Crystal; Symmetry; Functional; Remark; Energy relative to the Pmm2 structure [meV/atom]
W2IrPt intermetallic; P4/mmm, No. 123; WC; doubtful: it includes the strain energy of another functional's geometry; 45.64